Simulation summary

Calculations on TlTaS4 (C2/c) with r²SCAN+rVV10 yield a Tl 6s orbital occupancy per atom of 1.9, a barycentre of the filled part of the Tl 6s band referenced to the valence band edge Ev of -4.21 eV, a Tl 6p orbital occupancy per atom of 0.9, a Ta 5d orbital occupancy per atom of 3.6, a S 3p orbital occupancy per atom of 4.4 and a barycentre of the filled part of the S 3p band referenced to the valence band edge Ev of -2.92 eV. Calculations on UPt₃Rb₂Se₆ (Fmmm, #69) with r²SCAN+rVV10 yield a hole effective mass along the b axis of 1.9 mₑ, a m*h,∥c of 3.0 mₑ and a hole effective mass along a of 4.4 mₑ. Calculations on Ga₃ZnPt₄Ca₂ (P4̄m2, #115) with r2SCAN yield a G of 33.8 GPa, a Young's modulus of 92.6 GPa, a Poisson's ratio σ of 0.37, a D_calc of 10.2 g/cm^3, a K of 117 GPa and a Ranganathan–Ostoja-Starzewski anisotropy index of 0.36. Calculations on In₄AgIr (I4/mcm, #140) with r2SCAN yield a heat of formation of -0.1 eV atom⁻¹. With r2SCAN, we obtain for Rh2Sn (Pnma) (remark: metallic, and in good metals electrons carry most of the heat) a B/G of 2.94, a longitudinal acoustic velocity of 5.02 km s⁻¹, a shear wave velocity of 2.43 km s⁻¹, an average elastic wave velocity vm of 2.73 km s⁻¹, a Debye temperature of 324 K and a minimal lattice thermal conductivity (k_min) of 0.87 W/mK. With r²SCAN+rVV10, we obtain for Zr₃CrS₈ (R3̄m, #166) an electric field gradient Vzz at Cr of -2.55 ×10²¹ V/m², an EFG asymmetry parameter η at the Cr site of 0.01, an unsigned quadrupole coupling constant (QCC) of Cr of 9.27 MHz, a highest NQR transition frequency for Cr of 4.63 MHz, an electric field gradient Vzz at Zr of 1.55 ×10²¹ V/m² and an EFG asymmetry parameter η at the Zr site of 0.08. Calculations on RhPCl₂ (P3m1, #156) with r²SCAN+rVV10 yield a valence-band separation Ev1 − Ev2 of 0.00 eV. Calculations on Ni₈Y₂P (Amm2, #38) with r2SCAN yield a resistivity × MFP, worst axis of 22.0 ×10⁻¹⁶ Ω m² and a transport spin polarization Pt of 16 %. With r2SCAN, we obtain for Hg₂MoO₆Se (Pbcm, #57) an energy above the convex hull of 0.0 meV per atom, a cohesion energy of 3.82 eV atom⁻¹, a D_calc of 7.07 g/cm^3 and a heat of formation with spin-orbit effects included of -1.203 eV atom⁻¹. Calculations on SnCu₂BaS₄ (C2, #5) with HSE06 yield a calculated min. direct gap of 2.15 eV, a calculated energy gap including spin-orbit interaction of 2.12 eV and a calculated Eg^dir (with SOC) of 2.14 eV. Experiment gives SnCu2BaS4 (trigonal, P31) a band gap of 1.88 eV. Calculations on GaY₃C₃ (Pmma, #51) with r2SCAN yield an Y 4d PDOS at EF (states/eV/Y atom) of 0.42, a Ga 4s PDOS at EF (states/eV/Ga atom) of 0.021, a Ga 4p PDOS at EF (states/eV/Ga atom) of 0.27 and a C 2p PDOS at EF (states/eV/C atom) of 0.15. With r2SCAN, we obtain for RuTi₆Te₂ (P6̄2m, #189) an interband contribution to ε2 at 3 eV of 19 and an interband contribution to ε2 at 5 eV of 7.9. Calculations on V₅BiO₁₀ (P1, #1) with r²SCAN+U yield a Bi 6s orbital occupancy per atom of 1.8, a barycentre of the filled part of the Bi 6s band referenced to the valence band edge Ev of -10.33 eV, a Bi 6p orbital occupancy per atom of 1.8, a barycentre of the filled part of the Bi 6p band referenced to the valence band edge Ev of -3.55 eV, a V 3d orbital occupancy per atom of 3.0 and a barycentre of the filled part of the V 3d band referenced to the valence band edge Ev of -3.56 eV. Calculations on CoNiCaF₆ (P4₂nm, #102) with r²SCAN+U yield a magnetic moment at the Ni site of -1.75 μ_B and a magnetic moment at the Co site of 2.65 μ_B. With r2SCAN, we obtain for V12Ga3Sb (Pmmm) a largest on-site spin moment (sphere-integrated) of 1.01 μ_B. With r²SCAN+rVV10, we obtain for Cu₂LaBaSb₂ (P3̄m1, #164) an electric field gradient Vzz at Sb of -6.94 ×10²¹ V/m², an EFG asymmetry parameter η at the Sb site of 0.00, an unsigned quadrupole coupling constant (QCC) of Sb of 91.2 MHz and a highest NQR transition frequency for Sb of 27.3 MHz. With r2SCAN, we obtain for PtRhNiSc (Pmmm, #47) a Sc 3d PDOS at EF (states/eV/Sc atom) of 0.39, a Ni 3d PDOS at EF (states/eV/Ni atom) of 0.69, a Rh 4d PDOS at EF (states/eV/Rh atom) of 0.62 and a Pt 5d PDOS at EF (states/eV/Pt atom) of 0.27. Calculations on maricite MnNaPO₄ with r²SCAN+U yield a DOS effective mass md* of the conduction band of 0.49 mₑ, a conduction band effective density of states Nc at 300 K of 8.7e+18 cm^-3, a spacing of the two lowest conduction bands in the spin channel of the CBM of 0.88 eV, a mh* of 5.2 mₑ, a hole DOS mass mdh of 4.4 mₑ and an effective valence band density of states (300 K) of 2.4e+20 cm^-3. Calculations on Ni5Si (P-62m) with r2SCAN yield a compression modulus of 233 GPa. Calculations on InCa₂Si (P2₁/m, #11) with r2SCAN yield a spectral reflectance R(λ) at 450 nm of 44 %, a spectral reflectance R(λ) at 550 nm of 45 %, a spectral reflectance R(λ) at 633 nm of 45 % and a spectral reflectance R(λ) at 650 nm of 44 %. With r2SCAN, we obtain for Ga₃OsTb (Pm3̄m, #221) a perceptual lightness L* of 76, an a* of 0.00, a yellowness (b*) of -2 and a C* value in CIELAB color space of 2. Calculations on InAg₂SrSe₄ (I4̄2m, #121) with r²SCAN+rVV10 yield an ωp of 2.58 eV, a vF,rms of 5.32 ×10⁵ m/s, a product of electrical resistivity ρ and carrier mean free path λ of 41.5 ×10⁻¹⁶ Ω m², an ωp,min of 0.46 eV, a max. plasma freq. of 3.14 eV and a ρλ product along the best axis of 28.2 ×10⁻¹⁶ Ω m². With r2SCAN, we obtain for TbAuGe (P63mc) a resistivity × MFP, worst axis of 296 ×10⁻¹⁶ Ω m². With HSE06, we obtain for MnC₁₀O₂N₈H₈ (P1̄, #2) a calculated VBM–CBM gap of 2.6 eV.